Calculated properties

Fe4 Ga1 Zn1 (110) [C2/m], d<sub>slab</sub> = 3.5 Å
functional: HISS
work function: 3.5 eV